Ru(0001) (clean) vs. a-TiO2 (4.1 OH nm⁻²), initial uptake of tricarbonyl(trimethylenemethane)ruthenium after the inhibitor acetic acid (100 Pa; a full layer wherever it stays), at 10 Pa precursor; transition-state theory on r2SCAN+rVV10 (no better than guessing on published processes) (remark: this method missed its lab check on sticking probabilities; first steps on ideal surfaces, not a film's selectivity; one patch of a glass that a learned potential made; this approach missed its lab check on selectivity; uptake on Ru(0001) is rough; uptake on TiO2 may be too high); log10 of the uptake rate ratio of Ru(0001) to TiO2 at 150 °C -9.7; log10 of the uptake rate ratio of Ru(0001) to TiO2 at 250 °C -7.9; log10 of the uptake rate ratio of Ru(0001) to TiO2 at 350 °C -6.7